{"formula": "4H-SiC", "sg": "P63mc", "case": "interstitial N next to interstitial O, in its lowest form at each charge", "xc": "DD-r2SCAN", "remark": "not checked against measurements", "defect relaxation volume in charge state +1 at EF = E_VBM [Å3]": 17.5, "Ω_rel for q = +1 with EF at the conduction-band minimum [Å3]": 18.0, "strain derivative of the defect formation energy, dE_f/dε, for biaxial tension in the (001) plane, q = +1, EF at the VBM [meV/%]": -276, "strain derivative of the defect formation energy for uniaxial stress along [100] (tensile strain positive), charge state +1, EF at the VBM, minimum over defect orientations [meV/%]": -155, "max ∂E_form/∂ε for [100] uniaxial stress, tension positive, maximum taken over orientations, charge state q = +1, εF = VBM [meV/%]": -21}
{"formula": "monoclinic hafnium oxide", "case": "Sc-for-Hf substitution (Sc_Hf), ground-state configuration in each charge state", "xc": "HSE06 hybrid DFT", "remark": "not checked against measurements", "defect relaxation volume in charge state -1 at EF = E_VBM [Å3]": 0.6, "Ω_rel for q = -1 with EF at the conduction-band minimum [Å3]": 0.6, "strain derivative of the defect formation energy, dE_f/dε, for biaxial tension in the (001) plane, q = -1, EF at the VBM [meV/%]": -36, "linear coefficient of E_f(ε) for uniaxial stress in the [100] direction, ε > 0 in tension, charge state -1, εF at the VBM [meV/%]": -42}